Compound; System; Functional; Remark; Result
clean silicon (001) surface with a 2×1 reconstruction; "reaction Ge2H6(g) → GeH3* + GeH3* (dissociative adsorption; the two halves go to facing atoms of two dimer rows) at whichever two nearby dimer atoms give the lowest path (bare Si and bare Si), 2.36 nm² supercell"; HSE06-D3(BJ)//r2SCAN+rVV10; not checked against measurements; "adsorption energy of the reactant before it reacts (negative values mean binding) -0.92 eV; product energy referenced to the separated reactants, at the energetically preferred site found -2.76 eV"
α-cristobalite SiO2(101) with 4.9 single silanols per nm²; etch step (*O)3SiF + CF2(g) → (*O)2SiF-CF2-*O (CF2 inserting into the Si-O back bond), 1.63 nm² cell; HSE06-D3(BJ)//r2SCAN+rVV10 with a ωB97M-V cluster correction; not checked against measurements; "ΔE_ads prior to reaction (< 0 when bound) -0.40 eV; E_rxn (product minus isolated reactants) -0.53 eV"